Compound & Case & Functional & Remark & Initial-state energy relative to the isolated neutral passivated site and gas-phase H₂ [eV] \\
\hline
Si dangling bond back-bonded to three C atoms near the interface of SiO₂ on the polar (0001) and (000-1) faces of 4H-SiC & 0.8 Å into the 4H-SiC from interface 1, the Si face, (0001), of 4H-SiC against SiO2, total charge 0, reaction: Si-H + H′2 → Si-H′ + HH′ & HISS & one path at one site in one model; an end point may not be fully relaxed; the reactants have a lower arrangement; the same calculation in HSE06 missed its lab check & 0.16 \\